When CH₃Cl on Si-terminated MnP-type RhSi(011), axes b < a < c is calculated with rev-vdW-DF2, the d(Cl_ads–Si_surf), shortest is 2.67 Å, the length of the longest C-H bond within the adsorbed species is 1.10 Å and the C–Cl bond distance in the adsorbate is 1.81 Å. We ran rev-vdW-DF2 on atomic Cl adsorbed on Si-terminated C54-TiSi2(111) precovered with 7.3 Cl per nm² (slab cell with a surface area of 1.36 nm²) (remark: the surface itself rearranges; an adsorbed state may be short-lived; the layer has a lower arrangement that the search missed; may include a further rebuilding of the surface) and found that its d(Cl_ads–Si_surf), shortest is 2.09 Å. When SiH2Cl2 adsorbed on bare β-Si3N4(0001) (coverage 0.67 per nm², intact) is calculated with r2SCAN+rVV10 (remark: partly dissociated, with a bond stretched by over 18%; the surface is metastable, as it has a lower form; at best metastable, as a reacted form is lower in r2SCAN+rVV10), the length of the shortest adsorbate-to-surface Cl-Si bond is 2.11 Å, the length of the shortest adsorbate-to-surface Si-N bond is 1.74 Å, the largest Δr(Si–Cl) upon adsorption is 0.509 Å and the largest Δr(Si–H) upon adsorption is -0.016 Å. We ran rev-vdW-DF2 on atomic chlorine adsorbed on the Si-terminated (111) surface of CoSi₂ with 6.3 preadsorbed CH₂CHCH₂ per nm² (slab cell with a surface area of 1.12 nm²) (remark: the surface itself rearranges; the layer rearranges into a higher form than its reference, and a lower one may exist; the search may have missed a lower arrangement of the layer) and found that its d(Cl_ads–Si_surf), shortest is 2.14 Å. We ran r2SCAN+rVV10 on Cl* on Si(100)-(2×1) (1 OH + 1 H per dimer, all OH on the same side of the row) (coverage of 0.85 × 10¹⁴ cm⁻²) (remark: a bond of the surface opens) and found that its length of the shortest adsorbate-to-surface Cl-Si bond is 2.10 Å. When atomic Cl adsorbed on bare 4H-SiC(11-20) (coverage of 0.93 × 10¹⁴ cm⁻²) is calculated with r2SCAN+rVV10, the length of the shortest adsorbate-to-surface Cl-Si bond is 2.06 Å. We ran rev-vdW-DF2 on Cl(ads) on CoSi(100) with Co/Si termination and 10.2 O(ads) per nm² already present (slab cell with a surface area of 1.17 nm²) (remark: the surface itself rearranges; the layer rearranges into a lower form than its reference; the layer has a lower arrangement that the search missed; may include a further rebuilding of the surface) and found that its d(Cl_ads–Si_surf), shortest is 2.06 Å. We ran rev-vdW-DF2 on atomic Cl adsorbed on Si-terminated tetragonal MoSi2(112) precovered with 8.1 Cl per nm² (slab cell with a surface area of 1.24 nm²) (remark: the surface itself rearranges; the layer has a lower arrangement that the search missed; may include a further rebuilding of the surface) and found that its d(Cl_ads–Si_surf), shortest is 2.10 Å.